DFT results

1. a free-standing (011) film of 8 cation layers cut from polar orthorhombic (Pca21) HfO2, polar axis c, at -3% biaxial strain, bare: one-shot HSE06 on r2SCAN+rVV10 orbitals and geometries (remark: not checked against measurements) energy of the equally strained crystal that it was cut from relative to the bulk monoclinic (P21/c) phase without strain 155.6 meV per cation
2. free-standing (111) slab of polar orthorhombic (Pca21) Hf0.5Zr0.5O2 with 5 cation layers, polar axis c, Hf and Zr in alternate planes, at +3% biaxial strain, bare: r2SCAN on r2SCAN+rVV10 geometries (remark: not checked against measurements) energy of the equally strained crystal that it was cut from relative to the bulk monoclinic (P21/c) phase without strain 104.6 meV per cation, vacuum level at the polarization's positive face minus that at its negative face -0.53 eV
3. a free-standing (001) film of 6 cation layers cut from polar orthorhombic (Pca21) ZrO2, polar axis c, at +1.5% biaxial strain, bare, faces named by its polarization as cut: r2SCAN on r2SCAN+rVV10 geometries (remark: not checked against measurements) energy of the equally strained crystal that it was cut from relative to the bulk monoclinic (P21/c) phase without strain 63.7 meV per cation